Simulation summary

BEEF-vdW run on Sr2Ir2GaGe [P4mm, tetragonal] finished: density of states within about 0.4 eV of the Fermi level = 0.502 states/eV per atom
PBEsol run on GaB5P6 [Cm, monoclinic], B_P (q = 0) (site 2 of 6), 24-atom supercell finished: density of states within about 0.4 eV of the Fermi level = 0.116 states/eV per atom
HISS+SOC run on Pb4AsI5 [C2/m, monoclinic], (100)-oriented surface, slab thickness = 9.6 Å (remark: doubtful: it includes the strain energy of another functional's geometry) finished: surface energy = 0.04 J/m²
r²SCAN+SOC run on Ag3SiTe4 [Pmn21, orthorhombic], (110)-oriented surface, slab thickness = 11.3 Å finished: density of states within about 0.2 eV of the Fermi level = 0.505 states/eV per atom
revTPSS run on CdO [Pmmn, orthorhombic], Vac_Cd (q = 0) (site 1 of 2), 24-atom supercell finished: net spin moment of the cell = 2 μB, largest spin moment on one atom = 0.487 μB
PBEsol run on Sc5CoAg4 [P4/mmm, tetragonal], (110)-oriented surface, slab thickness = 4.6 Å finished: surface energy = 1.25 J/m²
HSE06 run on K2SCl4Br2 [I4/m, tetragonal], (101)-oriented surface, slab thickness = 22.7 Å finished: mean distance to the nearest neighbour = 2.550 Å, distance between the film's outermost nuclei = 20.37 Å, shortest distance between two atoms = 2.238 Å
BLYP run on BaZnGe3 [I4mm, tetragonal], (100)-oriented surface, slab thickness = 7.1 Å finished: work function = 2.83 eV
HSE06 run on BeAg2SnS4 [I-42m, tetragonal], (100)-oriented surface, slab thickness = 10.5 Å finished: electron affinity = 4.22 eV
PBEsol run on ScPtAg [P4/nmm, tetragonal], (001)-oriented surface, slab thickness = 8.7 Å finished: surface energy = 1.61 J/m²
LDA run on Ca4LaB3O10 [Cm], Cl substituting for O (site 2 of 6), 1 in 20 finished: theoretical widest gap near the Fermi level = 2.397 eV, theoretical gap between filled and empty levels = 0.511 eV
PBEsol run on W3CrCN3 [P3m1], neutral N interstitial, 32-atom cell, from the pure elements finished: formation energy = 3.28 eV
PBEsol run on Y4RhNi [C2/c, monoclinic] finished: volume = 23.9 Å³ per atom
HSE06+D3(BJ) run on Mo2S3Se [R3m], P substituting for Se (site 1 of 2), 1 in 6 (remark: doubtful: it includes the strain energy of another functional's geometry) finished: substitution energy = 1.44 eV
r²SCAN run on Ti2NbSi2 [P4/mbm, tetragonal], Sc_Ti, 1-in-12 replacement finished: substitution energy = 0.47 eV
r²SCAN run on Y2InSn2 [P4/mbm, tetragonal], Vac_Sn (q = 0), 30-atom supercell finished: density of states within about 0.4 eV of the Fermi level = 0.468 states/eV per atom
PBEsol run on Ni4InSn6 [I-42m, tetragonal], (001)-oriented surface, slab thickness = 14.1 Å finished: density of states within about 0.2 eV of the Fermi level = 0.477 states/eV per atom
r²SCAN+SOC run on In2Ga2S3Te [Pm, monoclinic], In_i (q = 0), 32-atom supercell finished: theoretical widest gap near the Fermi level = 0.362 eV, theoretical gap between filled and empty levels = 0.000 eV
PBEsol run on HfCoGe2 [P4/nmm, tetragonal] finished: lowest optical phonon at the zone centre (negative if imaginary) = 97.14 cm⁻¹
LDA run on Ti3Mo2Al [P4/mmm] finished: density of states within about 0.4 eV of the Fermi level = 1.049 states/eV per atom
r²SCAN+D3(BJ) run on RhSb3S8 [R-3m] finished: formation energy = -0.36 eV per atom
optB88-vdW run on NbWS2Se2 [Cm, monoclinic] finished: density of states within about 0.4 eV of the Fermi level = 0.433 states/eV per atom
r²SCAN+D3(BJ) run on SrAgGe3 [I4mm, tetragonal], (100)-oriented surface, slab thickness = 9.1 Å (remark: doubtful: it includes the strain energy of another functional's geometry) finished: surface energy = 0.74 J/m²
r²SCAN+SOC run on Sc3Sb2Te [C2/m], (100) surface, 14.5 Å film finished: density of states within about 0.2 eV of the Fermi level = 0.431 states/eV per atom